First-principles data

Q: What does ωB97M-V//r²SCAN+rVV10 give for the ligand transfer F* + HBr → Br* + HF, which hands Br to a top Al atom (originally bonded to 4 F and 2 O) on AlOF in the amorphous phase (1.39 nm² cell) (remark: not checked against measurements; one site of one small amorphous model; the starting site has a lower form)?
A: The energy of adsorption before the reaction step (negative if bound) is -0.54 eV, the reaction energy at infinite separation of both reactants and products is 0.30 eV, the energy of the adsorbed products relative to the separated reactants, before desorption is 0.16 eV and the desorption energy (E_des) of the gas-phase product is 0.13 eV.

Q: What does RPBE//r²SCAN+rVV10 give for the reaction Zn(CH3)2(g) → ZnCH3* + CH3* (dissociative adsorption; ZnCH3 goes to the P atom and CH3 to the In atom) at two top atoms that face each other across a trough (bare In and bare P) on clean InP (110) facet (1.47 nm² cell) (remark: not checked against measurements)?
A: The energy of adsorption before reaction, with negative values for bound states is 0.31 eV and the reaction energy ΔE, separated reactants → product is -0.04 eV.

Q: What does rev-vdW-DF2//r²SCAN+rVV10 give for the reaction PCl3(g) → PCl2* + Cl* (dissociative adsorption) at the two atoms of one dimer (bare Ge and bare Ge) on otherwise H-covered Ge(001)-2×1 (2.56 nm² cell) (remark: not checked against measurements)?
A: The energy of adsorption before reaction, with negative values for bound states is -0.70 eV and the reaction energy ΔE, separated reactants → product is -1.95 eV.

Q: What does rev-vdW-DF2//r²SCAN+rVV10 give for the ligand transfer F* + SiCl2(CH3)2 → Cl* + SiFCl(CH3)2, which hands Cl to a top Hf atom (originally bonded to 6 F) on HfOF₂ in the amorphous phase (1.39 nm² cell) (remark: not checked against measurements; one site of one small amorphous model)?
A: The energy of adsorption before the reaction step (negative if bound) is -0.70 eV, the reaction energy at infinite separation of both reactants and products is -0.16 eV, the energy of the adsorbed products relative to the separated reactants, before desorption is -0.53 eV and the desorption energy (E_des) of the gas-phase product is 0.38 eV.

Q: What does RPBE//r²SCAN+rVV10 give for the reaction O-Hf(C5H5)(NMe2)2* + H2O → O-Hf(C5H5)(NMe2)(OH)* + HNMe2 (co-reactant's ligand exchange; following O-H* + HfCp(NMe2)3 → O-Hf(C5H5)(NMe2)2* + HNMe2; the grafted Hf is bonded to two O of the surface) on amorphous InGaZnO4 with 6.9 OH per nm² (1.16 nm² cell) (remark: not checked against measurements; one patch of a glass that a learned potential made)?
A: The energy of adsorption before reaction, with negative values for bound states is -0.28 eV, the E_rxn (separated products vs. separated reactants) is 0.03 eV, the energy of the separated products relative to the separated reactants, at the best site found is -1.06 eV, the E(adsorbed products) − E(separated reactants), before desorption is -0.56 eV and the E_des of the gaseous product is 0.58 eV.

Q: What does rev-vdW-DF2//r²SCAN+rVV10 give for the reaction H2O(g) → OH* + H* (dissociative adsorption; OH goes to the Al atom and H to the Sb atom) at two bonded surface atoms (bare Al and bare Sb) on clean AlSb(110) (1.61 nm² cell) (remark: not checked against measurements)?
A: The energy of adsorption before reaction, with negative values for bound states is -1.07 eV and the reaction energy ΔE, separated reactants → product is -0.86 eV.

Q: What does ωB97M-V//r²SCAN+rVV10 give for the reaction O-AlMe2* + H2O → O-AlMe(OH)* + CH4 (co-reactant's ligand exchange; following O-H* + AlMe3 → O-AlMe2* + CH4; the grafted Al is bonded to one O and one OH of the surface) on hydroxylated hexagonal La₂O₃(0001) with a surface OH concentration of 10.0 × 10¹⁴ cm⁻² (1.20 nm² cell) (remark: not checked against measurements)?
A: The energy of adsorption before reaction, with negative values for bound states is -0.96 eV, the E_rxn (separated products vs. separated reactants) is -1.60 eV, the energy of the separated products relative to the separated reactants, at the best site found is -1.92 eV, the E(adsorbed products) − E(separated reactants), before desorption is -1.77 eV and the E_des of the gaseous product is 0.17 eV.

Task: estimate the HSE06-D3(BJ)//r²SCAN+rVV10 result for the etch step (*Ge)2(*GeH)Si(OH) + HBr(g) → (*Ge)2SiBr(OH) + *GeH2 (HBr breaking the Si-Ge dimer bond) on Si₀.₅Ge₀.₅(100) fully covered by OH–Si–Ge–H dimers, with the adsorbates on alternating sides of the row (at the Si that starts bonded to O at 1.66, Ge at 2.39, Ge at 2.39 and Ge at 2.46 Å, whose 2.46 Å bond breaks, 1.22 nm² cell) (remark: not checked against measurements; one random arrangement of the alloy).
Answer: energy change on adsorption of the intact reactant (negative if bound) -0.49 eV and ΔE (separated reactants → product) -1.06 eV

Q: What does rev-vdW-DF2//r²SCAN+rVV10 give for the ligand transfer F* + Htfac → tfac* + HF (tfac = trifluoroacetylacetonate), which hands tfac to a top Li atom (originally bonded to 5 F) on LiF(100) surface (1.18 nm² cell) (remark: not checked against measurements)?
A: The energy of adsorption before the reaction step (negative if bound) is -0.51 eV and the energy of the adsorbed products relative to the separated reactants, before desorption is 1.17 eV.

Task: estimate the RPBE//r²SCAN+rVV10 result for the reaction N-AlMe(OiPr)* + N2H4 → N-Al(OiPr)(NHNH2)* + CH4 (co-reactant's ligand exchange; following N-H* + AlMe2(OiPr) → N-AlMe(OiPr)* + CH4; the grafted Al is bonded to one N and one NH2 of the surface) on AlN(10-10), with one NH2 on each top Al and one H on each top N (0.93 nm² cell) (remark: not checked against measurements).
Answer: energy of adsorption before reaction, with negative values for bound states 0.04 eV, E_rxn (separated products vs. separated reactants) -0.91 eV, energy of the separated products relative to the separated reactants, at the best site found -0.95 eV, E(adsorbed products) − E(separated reactants), before desorption -0.74 eV and E_des of the gaseous product -0.17 eV

Task: estimate the HSE06-D3(BJ)//r²SCAN+rVV10 result for the reaction O-H* + SnI4 → O-SnI3* + HI (first ligand exchange) on α-cristobalite SiO₂(101) with a single-silanol density of 4.9 nm⁻² (1.63 nm² cell) (remark: not checked against measurements).
Answer: energy change on reactant adsorption (adsorbed minus separated) -0.97 eV, energy of reaction ΔE_r (reactants and products both separated) 0.32 eV, energy of reaction with all products still adsorbed, relative to the isolated reactants -0.14 eV and desorption energy E_des of the gaseous product 0.46 eV

Task: estimate the rev-vdW-DF2//r²SCAN+rVV10 result for the reaction AlCl3(g) + H* → AlCl2* + HCl(g) (exchange with a surface group; the molecule's Cl atom bonds to the surface group's H atom, and the rest of the molecule stays on the surface) at a surface N adatom on H-covered InN(0001)-(2×2) surface with N adatoms (1.30 nm² cell) (remark: not checked against measurements).
Answer: energy of adsorption before reaction, with negative values for bound states -2.84 eV, E_rxn (separated products vs. separated reactants) 0.27 eV, E(adsorbed products) − E(separated reactants), before desorption -0.10 eV and E_des of the gaseous product 0.37 eV

Task: estimate the RPBE//r²SCAN+rVV10 result for the reaction N-H* + SiMe(OMe)3 → N-SiMe(OMe)2* + MeOH (first ligand exchange) on β-Si₃N₄(0001) slab with 6.0 NH₂ and 6.0 NH surface sites per nm² (1.50 nm² cell) (remark: not checked against measurements).
Answer: energy change on reactant adsorption (adsorbed minus separated) 0.25 eV, energy of reaction ΔE_r (reactants and products both separated) 0.59 eV, energy of reaction with all products still adsorbed, relative to the isolated reactants 1.13 eV and desorption energy E_des of the gaseous product -0.54 eV

Task: estimate the ωB97M-V//r²SCAN+rVV10 result for the ligand transfer F* + SOCl2 → Cl* + SOFCl, which hands Cl to a top Zr atom (originally bonded to 6 F) on β-ZrF₄ (1̄11) facet (1.80 nm² cell) (remark: not checked against measurements).
Answer: energy of adsorption before the reaction step (negative if bound) -0.83 eV, reaction energy at infinite separation of both reactants and products 0.35 eV, energy of the adsorbed products relative to the separated reactants, before desorption 0.69 eV and ΔE_r between separated reactants and separated products, surface in its lowest-lying structure found 0.14 eV

Task: estimate the HSE06-D3(BJ)//r²SCAN+rVV10 result for the ligand transfer F* + TiCl4 → Cl* + TiFCl3, which hands Cl to a top Sc atom (originally bonded to 5 F; already with 2 Cl in place of as many F) on (100) ScF₃ at the fivefold site (1.62 nm² cell) (remark: not checked against measurements).
Answer: energy of adsorption before the reaction step (negative if bound) -1.25 eV

Task: estimate the HSE06-D3(BJ)//r²SCAN+rVV10 result for the etch step F2(g) → 2 F (together on a further Si), with the surface's Si-Si and Si-H parted, and Si-H formed (the first reaction of F2 near the Si-Si dimer bond of (*Si)2(*SiH)SiF) on (2×1)-reconstructed Si(100) carrying one H on every dimer atom (1.18 nm² cell) (remark: not checked against measurements).
Answer: energy of adsorption before the reaction step (negative if bound) -0.05 eV

Task: estimate the rev-vdW-DF2//r²SCAN+rVV10 result for the etch step *Zr + *NH2 + HCl(g) → *Zr-Cl + NH3(g) (HCl turning NH2 into NH3; once the site has reacted with 2 HCl) on clean ZrN(100) slab (1.36 nm² cell) (remark: not checked against measurements).
Answer: energy of adsorption before the reaction step (negative if bound) -0.79 eV, reaction energy at infinite separation of both reactants and products -0.86 eV and energy of the adsorbed products relative to the separated reactants, before desorption -2.26 eV

Q: What does HSE06-D3(BJ)//r²SCAN+rVV10 with a ωB97M-V cluster correction give for the reaction Si2H6(g) → SiH3* + SiH3* (dissociative adsorption; SiH3 goes to the Ge atom and SiH3 to the Sn atom) at neighbouring atoms of two dimers in one row (bare Ge and bare Sn) on otherwise H-covered Ge(001)-2×1 (2.56 nm² cell) (remark: not checked against measurements)?
A: The energy of adsorption before reaction, with negative values for bound states is -0.59 eV and the reaction energy ΔE, separated reactants → product is -2.23 eV.

Task: estimate the rev-vdW-DF2//r²SCAN+rVV10 result for the reaction O-SiH2(NEt2)* + H2O → O-SiH2(OH)* + HNEt2 (co-reactant's ligand exchange; following O-H* + SiH2(NEt2)2 → O-SiH2(NEt2)* + HNEt2; the grafted Si is bonded to one O of the surface) on hydroxylated α-phase Al₂O₃(0001) at 15.3 bridging OH per nm² (1.37 nm² cell) (remark: not checked against measurements).
Answer: energy change on reactant adsorption (adsorbed minus separated) -0.64 eV, energy of reaction ΔE_r (reactants and products both separated) -0.29 eV, E(separated products) − E(separated reactants) at the best site found -0.35 eV, energy of reaction with all products still adsorbed, relative to the isolated reactants -0.85 eV and desorption energy E_des of the gaseous product 0.56 eV

Task: estimate the HSE06-D3(BJ)//r²SCAN+rVV10 result for the etch step *W + *OH + HCl(g) → *W-Cl + H2O(g) (HCl turning OH into H2O; once the site has reacted with 1 HCl) on pristine monoclinic WO₃(001) (1.08 nm² cell) (remark: not checked against measurements).
Answer: energy of adsorption before the reaction step (negative if bound) -0.54 eV, reaction energy at infinite separation of both reactants and products 1.51 eV and energy of the adsorbed products relative to the separated reactants, before desorption -0.60 eV

Q: What does RPBE//r²SCAN+rVV10 give for the reaction BCl3 → BCl2* + Cl* (dissociative adsorption) on uncovered Co(0001) surface (0.84 nm² cell) (remark: not checked against measurements)?
A: The energy of adsorption before reaction, with negative values for bound states is 0.06 eV and the reaction energy ΔE, separated reactants → product is -0.40 eV.

Task: estimate the RPBE//r²SCAN+rVV10 result for the ligand transfer F* + Si(CH3)3(NMe2) → NMe2* + SiF(CH3)3, which hands NMe2 to a top Hf atom (originally bonded to 6 F) on HfF4(100) (1.52 nm² cell) (remark: not checked against measurements).
Answer: energy of adsorption before the reaction step (negative if bound) 0.26 eV, reaction energy at infinite separation of both reactants and products -0.03 eV, energy of the adsorbed products relative to the separated reactants, before desorption 0.65 eV and desorption energy (E_des) of the gas-phase product -0.68 eV

Q: What does ωB97M-V//r²SCAN+rVV10 give for the ligand transfer O* + GeF4 → O-GeF3* + F*, which hands F to a top Mg atom (originally bonded to 5 O) on clean MgO(100) slab (1.41 nm² cell) (remark: not checked against measurements)?
A: The energy of adsorption before the reaction step (negative if bound) is -2.34 eV and the ΔE_rxn (separated reactants → product) is -0.14 eV.

Q: What does HSE06-D3(BJ)//r²SCAN+rVV10 give for the etch step *InF + HF(g) → *InF-F + H (on 1 As) (HF splitting its H-F bond; once the site has reacted with 1 HF) on clean (110) facet of In₀.₅Ga₀.₅As (1.46 nm² cell) (remark: not checked against measurements; the alloy is an ordered stand-in)?
A: The energy change on adsorption of the intact reactant (negative if bound) is -1.13 eV.

Q: What does HSE06-D3(BJ)//r²SCAN+rVV10 give for the etch step *Zr + *OH + HBr(g) → *Zr-Br + H2O(g) (HBr turning OH into H2O; once the site has reacted with 1 HBr) on bare (001) surface of monoclinic ZrO₂ (1.07 nm² cell) (remark: not checked against measurements; the surface is metastable, as it has a lower form)?
A: The energy change on adsorption of the intact reactant (negative if bound) is -0.55 eV.

Q: What does rev-vdW-DF2//r²SCAN+rVV10 give for the reaction Si2H6 → SiH3* + SiH3* (dissociative adsorption) on clean m-HfO₂(1̄11) (1.31 nm² cell) (remark: not checked against measurements)?
A: The energy change on reactant adsorption (adsorbed minus separated) is -0.84 eV and the product energy relative to the isolated reactants is -1.25 eV.

Q: What does RPBE//r²SCAN+rVV10 give for the reaction TiCl4 → TiCl3* + Cl* (dissociative adsorption) on bare W(110) (1.13 nm² cell) (remark: not checked against measurements; a more strongly bound state lies off this path)?
A: The energy of adsorption before reaction, with negative values for bound states is -1.34 eV.

Q: What does HSE06-D3(BJ)//r²SCAN+rVV10 give for the reaction AlCH3(g) + H* → AlH(CH3)* (insertion in a surface bond) at a surface C atom at a step's edge on vicinal 4H-SiC(0001) surface with bilayer steps and H termination (2.62 nm² cell) (remark: not checked against measurements)?
A: The energy of adsorption before reaction, with negative values for bound states is -0.48 eV and the reaction energy ΔE, separated reactants → product is -1.47 eV.

Task: estimate the HSE06-D3(BJ)//r²SCAN+rVV10 result for the reaction O-H* + AlCl3 → O-AlCl2* + HCl (first ligand exchange) on bixbyite In₂O₃(111) with a bridging hydroxyl coverage of 3.4 OH/nm² (1.78 nm² cell) (remark: not checked against measurements).
Answer: energy of adsorption before reaction, with negative values for bound states -3.37 eV, E_rxn (separated products vs. separated reactants) -1.94 eV, energy of the separated products relative to the separated reactants, at the best site found -2.11 eV, E(adsorbed products) − E(separated reactants), before desorption -2.34 eV and E_des of the gaseous product 0.40 eV

Task: estimate the r²SCAN+rVV10 result for the reaction W(CO)6 → W(CO)5* + CO* (dissociative adsorption) on uncovered Au(111) surface (1.16 nm² cell) (remark: not checked against measurements).
Answer: energy of adsorption before reaction, with negative values for bound states -0.52 eV, reaction energy ΔE, separated reactants → product -0.85 eV and reaction energy at the most stable site found, from separated reactants to product -0.93 eV

Task: estimate the RPBE//r²SCAN+rVV10 result for the reaction O-H* + ZrCl4 → O-ZrCl3* + HCl (first ligand exchange) on hydroxylated anatase TiO2(001), with 4.7 terminal OH per nm² (1.28 nm² cell) (remark: not checked against measurements).
Answer: energy of adsorption before reaction, with negative values for bound states 0.59 eV, E_rxn (separated products vs. separated reactants) 0.53 eV and energy of the separated products relative to the separated reactants, at the best site found 0.05 eV

Q: What does ωB97M-V//r²SCAN+rVV10 give for the reaction Ga(CH3)3(g) → Ga(CH3)2* + CH3* (dissociative adsorption; Ga(CH3)2 goes to the Sb atom and CH3 to the In atom) at two bonded surface atoms (bare In and bare Sb) on clean InSb (110) facet (1.80 nm² cell) (remark: not checked against measurements)?
A: The energy of adsorption before reaction, with negative values for bound states is -0.71 eV and the reaction energy ΔE, separated reactants → product is -1.03 eV.